Calculated properties

Zn substituting for one Si atom at a depth of 4.6 Å in Si/Ti-terminated C54-TiSi2(131), axes a < b < c
functional: BEEF-vdW on rescaled rev-vdW-DF2 geometries
remark: the same calculation in rev-vdW-DF2 missed its lab check on pure metals
substitution energy (Zn taken from solid Zn, Si returned to solid Si): 1.14 eV

MnP-type RhSi(011), Si-terminated, with one top-plane Si replaced by Nb, axes b < a < c
functional: RPBE on rescaled rev-vdW-DF2 geometries
remark: the same calculation in rev-vdW-DF2 missed its lab check on pure metals
substitution energy (Nb taken from solid Nb, Si returned to solid Si): 1.97 eV

dissociation of adsorbed CH2CH(O)CCH into adsorbed CHCCH(CH)O and H on Ir(100)
functional: rev-vdW-DF2
remark: not checked against measurements
reaction energy (each species adsorbed separately): -0.21 eV

reaction H2* + Cl* → HCl* + H* on Al/Cu-terminated η2-CuAl(001) (axes b < c < a)
functional: RPBE//rev-vdW-DF2
activation barrier from the separately adsorbed reactants: 1.81 eV

an S vacancy with added 2 H near the interface of amorphous HfO2 on monolayer MoS2, 1.5 Å into the monolayer MoS2 from interface 1
functional: HISS
remark: one site in one model; its depth differs with its charge; not checked against measurements
binding energy (positive if bound) relative to 2 free H atoms (charge 0 before and after): 6.69 eV
binding energy (positive if bound) relative to 2 free H atoms (Fermi level at the CBM of monolayer MoS2): 5.49 eV

F-43m AlSb with [Se_Sb] = 1.1×10²¹ cm⁻³ (6.25% of Sb sites), periodic array of neutral dopants, at the undoped r2SCAN+rVV10 lattice, no spin-orbit coupling
functional: TASK on r²SCAN geometries
remark: the same calculation in HSE06 missed its lab check; the mass is rough, as the band is strongly mixed; the sampled k-points may miss some valleys
optical effective mass of the electrons: 0.455 m_e
unscreened plasma energy: 1.80 eV

Al3Sc (Pm-3m), L12 structure, under a constant hydrostatic pressure of 8 GPa, in tension along [111], other stresses relaxed, stress and strain counted from the hydrostatic state
functional: DFT-r2SCAN
transverse strain (perpendicular to the load and to [1-10], at 30% tensile strain): -2.2 %
transverse strain (perpendicular to the load and to [1-10], at 32.5% tensile strain): -2.3 %
transverse strain (perpendicular to the load and to [1-10], at 35% tensile strain): -2.3 %

hexagonal La2O3 (P-3m1), Y(La) defect, charge +1, spin 1/2, about C1 symmetry, nucleus: Y with 7 O at 2.19 to 2.92 Å, part of the defect, 2.92 Å from the atom with the most spin
functional: r²SCAN on HSE06 geometries
remark: the isotropic part lacks core polarization
isotropic ⁸⁹Y hyperfine coupling a: 5.42 MHz
axial ⁸⁹Y hyperfine coupling b (A∥ = a + 2b): -0.45 MHz

the product complex of the gas-phase ligand exchange Nb(C2H5)F4 + Zn(C2H5)2 → Nb(C2H5)2F3 + Zn(C2H5)F, singlet
functional: PW6B95-D3(BJ)//ωB97X-D3(BJ)
remark: not checked against measurements
enthalpy at 298 K relative to the separated reactants: -47.8 kJ/mol

protolysis MoOCl3 + CH3CH(CH3)OH → MoO(CH3CH(CH3)O)Cl2 + HCl (gas phase)
functional: ωB97M-V//ωB97X-D3(BJ)
remark: this method missed its lab check on activation energies; the saddle lies below the separated products
activation enthalpy at 298 K (from separated reactants, doublet path): -26.6 kJ/mol

H2* + Cl* → HCl* + H* on CoSi(100) (Co/Si termination, precovered with 8.5 Cl per nm²), 1.17 nm² cell
functional: harmonic transition-state theory on r²SCAN+rVV10//rev-vdW-DF2
remark: the same calculation in rev-vdW-DF2 missed its lab check on clean surfaces' barriers; the surface itself rearranges; the barrier may be too high, as the path starts above the reactants' lowest state; the slab's lower magnetic state isn't used
log10 of the backward rate constant in s⁻¹ (300 °C, per site at unit coverages): -0.5

gaseous NH3, name: ammonia
functional: binary-encounter-Bethe (BEB) theory on G0W0 levels//ωB97X-D3(BJ)
remark: not checked against measurements
electron-impact ionization rate coefficient (Maxwellian electrons, kT = 2 eV): 5.8e-17 m³/s
electron-impact ionization rate coefficient (Maxwellian electrons, kT = 3 eV): 5.1e-16 m³/s
electron-impact ionization rate coefficient (Maxwellian electrons, kT = 5 eV): 3.6e-15 m³/s
electron-impact ionization rate coefficient (Maxwellian electrons, kT = 10 eV): 2e-14 m³/s

pre-reaction complex of the gas-phase ligand exchange Al(CH3)2Cl + TiCl4 → Al(CH3)Cl2 + Ti(CH3)Cl3, singlet
functional: r²SCAN-D4//ωB97X-D3(BJ)
remark: not checked against measurements
enthalpy at 298 K relative to the separated reactants: -48.5 kJ/mol

diamond-cubic Ge (Fd-3m), Va(Ge)–P(Ge) center, at the measured lattice, charge -3, C3v symmetry, local vibrational mode: the only one, 2-fold degenerate
functional: DFT-r2SCAN
share of the mode's kinetic energy (on the defect's P): 0.72
share of the mode's kinetic energy (on a Ge 2.39 Å from the defect's P, the highest in share of 3 such): 0.08
share of the mode's kinetic energy (on a Ge 2.39 Å from the defect's P, the 2nd highest in share of 3 such): 0.08
share of the mode's kinetic energy (on a Ge 2.39 Å from the defect's P, the 3rd highest in share of 3 such): 0.08

monoclinic HfO2 (P21/c), C on O's site next to In on Hf's site, charge 0, spin 1/2, on the O site with 3 Hf at a mean 2.08 Å, about C1 symmetry, nucleus: O with 1 C at 1.45 Å and 2 Hf at 2.13 to 2.15 Å, 1.45 Å from the atom with the most spin
functional: DFT-HSE06
principal ¹⁷O hyperfine value (smallest in size): 3.15 MHz
principal ¹⁷O hyperfine value (middle in size): 5.48 MHz
principal ¹⁷O hyperfine value (largest in size): -30.9 MHz
core-polarization part of the isotropic ¹⁷O hyperfine coupling: 7.89 MHz

periclase (MgO), H(i)–Ti(Mg) center, charge 0, C3v symmetry, atom: the defect's H, with 1 Ti, 3 Mg and 3 O as neighbours
functional: DFT-r2SCAN
single-atom (Einstein) wavenumber (stiffest axis, with all other atoms held): 2034 cm-1
single-atom (Einstein) wavenumber (middle axis, with all other atoms held): 1543 cm-1
single-atom (Einstein) wavenumber (softest axis, with all other atoms held): 1508 cm-1